Calculated properties

Ga3Se2S (P3m1), at 3 GPa; GLLB-SC; calculated bandgap 1.79 eV
Co2NiIn (P4/mmm); HSEsol; net magnetization 1.04 μB/atom
KSrAs (P4/nmm); hybrid DFT (HSE06); density 2.911 g/cm^3; avg. NN distance rNN 3.156 angstrom; a-axis lattice constant 5.441 angstrom; unit-cell parameter c 7.771 angstrom; As-site bond length averaged over the 5 nearest neighbours 3.138 angstrom
cobalt carbide Co2C (P-31m); MS0; calculated bandgap 0.00 eV
francium cesium platinum hydride FrCsPtH2 (P4/mmm); hybrid DFT (HSE06); calculated bandgap 2.08 eV
AlBrI2 (P-1); rev-vdW-DF2; calculated direct gap Eg,dir 2.868 eV
vanadium phosphide VP4 (C2/c), biaxially strained by +1% in the (100) plane; TM; mean density of states in a window of roughly ±0.2 eV centred on EF 0.487 states/eV per atom
barium lead oxide BaPb2O3 (C2/c), at 2 GPa; GW (G0W0 from HSE06); calculated direct gap Eg,dir 3.047 eV; median optical transition energy 6.537 eV
Cd-Nb-Pt compound CdNbPt2 (P4/mmm), lattice parameters set to MgNbPt2 values; DFT (r2SCAN) (remark: doubtful); Fermi velocity averaged over the Fermi surface 6.140 10⁵ m/s
NiTeBr (R3m), lattice parameters set to RhTeBr values; PBEsol+DMFT; largest long-lived d-shell local moment in the paramagnetic state 0.243 μ_B; maximum instantaneous local moment of a d shell 1.037 μ_B; quasiparticle mass renormalisation 1.393
Fe-Ga-Al compound Fe3GaAl2 (P4/mmm); DFT (LDA); C44 157.0 GPa; max. atomic spin moment ms 0.706 μ_B; orbital magnetic moment μL of the most magnetic species 0.037 μ_B; Poisson's ratio from the Hill-averaged bulk and shear moduli 0.269; polycrystalline longitudinal elastic wave velocity vl 7.050 km s⁻¹; transverse elastic wave velocity in the polycrystal 3.961 km s⁻¹
C4H12F4O2Se2Sn2 (P-1), +2.4% [100] uniaxial strain, lateral dimensions fixed; r2SCAN+D3(BJ)-ATM; directionally averaged hole effective mass (harmonic mean) 2.354 m_0
La3Ru2Ge3 (C2/m); DFT (r2SCAN); ΘD (elastic) 248.8 K
LaSc3O6 (Imm2), +1% biaxial strain in the (010) plane; mBJ; directionally averaged hole effective mass (harmonic mean) 1.443 m_0
Pt-Cu-Zn compound Pt6Cu2Zn (Fmmm); DFT (PBEsol); ΘD (elastic) 288.8 K
W2N3I3 (Pm); SCAN (remark: doubtful); mean density of states in a window of roughly ±0.2 eV centred on EF 0.248 states/eV per atom
Hf2VS4Se2 (P3m1), lattice parameters set to Mo2VS4Se2 values; r2SCAN+D3(BJ); calculated bandgap 0.00 eV
VS2H (R3m); DD-RSH-CAM; calculated bandgap 1.51 eV
GaAl4N5 (I-4), +3% uniaxial strain along [110], other dimensions held; PET-OMat-S (machine-learned potential); strain energy 10.29 meV per atom; uniaxial tensile stress (negative in compression) 9.859 GPa
HfZr2S3Se3 (R3), uniaxial [11-20] strain of -1.5%; r2SCAN+D3(BJ); cell volume per atom 23.7 Å^3/atom
ordered Na0.25Li0.75AuBr2 (R-3m), +2.4% biaxial strain in (0001), no Poisson relaxation; r2SCANh; calculated direct gap Eg,dir 3.922 eV
lithium titanium bromide Li2TiBr6 (P-31m); HSE06+D3; calculated bandgap 2.79 eV
Ca-Au-Bi compound CaAuBi (P63/mmc); DFT (PBEsol) (remark: without LO-TO splitting); highest Γ-point phonon frequency 184 cm-1
lead ruthenium oxide PbRuO3 (Pnma); DFT (LDA); net magnetization 0.08 μB/atom
Sc2In4Te3S5 (Pm), +0.75% shear strain between [100] and [010]; vdW-DF2; calculated bandgap 0.00 eV
Mo-Ir-Ag-Pt compound Mo2IrAg2Pt3 (Pmm2), lattice parameters set to Mo2IrCo2Pt3 values; DFT (PBEsol); incompressibility 396 GPa
strontium zirconium tantalum oxide Sr2ZrTaO6 (Fm-3m); DFT (PBEsol) (remark: without LO-TO splitting); highest Γ-point phonon frequency 822 cm-1
RbNiO6I (P312), at 6 GPa; hybrid DFT (HSE06); cell volume per atom 13.9 Å^3/atom
stannite-type CuMn2InSe4 (I-42m), uniaxial [110] strain of +1%; r2SCAN+rVV10; conduction-band effective mass 0.23 m_0
TiSn3S6Se2 (C2); HSE03; calculated bandgap 0.78 eV
Fe-Mn compound Fe3Mn2 (I4/mmm); PBEsol+SOC; net magnetization 1.62 μB/atom
CaZrSiGeO7 (P1); hybrid DFT (HSE06); a-axis lattice constant 4.787 angstrom; b lattice parameter 5.594 angstrom; unit-cell parameter c 5.590 angstrom; density 4.000 g/cm^3; avg. NN distance rNN 1.764 angstrom; minimum first-shell distance around Ca 2.277 angstrom